Computed values

Within SOGGA, a (110)-oriented surface of BiCaCu (F-43m, No. 216) (film 11.6 angstroms in thickness) (remark: doubtful: it includes the strain energy of another functional's geometry) is found to have a specific surface energy of 0.88 J m-2.